First-principles data

Compound	Symmetry	Functional	Result
Ga3FeSr2	P63/mmc	DFT-r2SCAN	average volume of strontium atoms by Bader partitioning 19.9 Å³; average volume of iron atoms by Bader partitioning 18.5 Å³; average volume of gallium atoms by Bader partitioning 25.7 Å³
PtIrLa2	Amm2	DFT-r2SCAN	unscreened Drude plasma energy 4.66 eV; lowest principal unscreened plasma frequency 4.14 eV; lowest plasmon energy 11.07 eV; solar absorptance α_s (opaque) 45 %; visible light transmittance of a 10 nm film 19 %; width of the hyperbolic region 0.00 eV
ZnCrTa	R-3m	DFT-r2SCAN	electric field gradient V_zz at Zn -2.20 ×10²¹ V/m²; quadrupole asymmetry parameter for zinc 0.43; size of the Zn NMR quadrupolar coupling C_Q 6.49 MHz; maximum zinc nuclear quadrupole resonance (NQR) frequency 1.88 MHz
Bi2BeK4	R-3m	r²SCAN+rVV10	average QTAIM charge of K 0.75 e; average QTAIM charge of Be 1.25 e; average QTAIM charge of Bi -2.12 e
PtSmGe2	Immm	DFT-r2SCAN	lightness (L*) 75; a* -1; colour coordinate b* 1; chroma C* 1
Al2Cu15Y2	R-3m	DFT-r2SCAN	interband imaginary permittivity ε″ at 3 eV 7.6; interband imaginary permittivity ε″ at 5 eV 6.1
half-Heusler SnNiHf	F-43m	r²SCAN shifted to the HSE06 gap	α at 589 nm (direct transitions only) 52 per μm; ideal solar cell efficiency η (thickness L = 0.5 μm, direct absorption) 5.0 %
NiPtB2O6	R-3	r²SCAN+U	Ni magnetic moment 1.73 μB
KTi5S8	C2/m	DFT-r2SCAN	average volume of potassium atoms by Bader partitioning 21.0 Å³; average volume of titanium atoms by Bader partitioning 9.3 Å³; average volume of sulfur atoms by Bader partitioning 24.6 Å³
FeZnLi4O6	C2	r²SCAN+U	conduction-band effective mass 5.90 m_e
monoclinic KClO3	-	DFT-r2SCAN	energy separation between the two highest valence bands 0.00 eV
C13H18N2O	P21	r²SCAN+rVV10	hole effective mass at 2° from the c axis 6.0 m_e; hole eff. mass (b direction) 16 m_e; m_h* (2° from a*) 25 m_e
Nb2V3Mo3	Immm	DFT-r2SCAN	formation energy from the elements -0.07 eV per atom
SrNiIn4	Cmcm	DFT-r2SCAN	worst-axis ρ_0λ 24.1 ×10⁻¹⁶ Ω m²
CaLiRbBr4	P21/m	r²SCAN+rVV10	shortest Li–Br distance 2.41 Å; shortest Ca–Br distance 2.86 Å; shortest Rb–Br distance 3.25 Å
Sn3AuLa2	Fmmm	DFT-r2SCAN	ħω_p 2.64 eV; root-mean-square Fermi velocity 4.28 ×10⁵ m/s; electrical resistivity times electron MFP 33.4 ×10⁻¹⁶ Ω m²; smallest intraband plasma frequency 2.24 eV; largest principal plasma frequency 3.00 eV; ρλ product along the best axis 28.1 ×10⁻¹⁶ Ω m²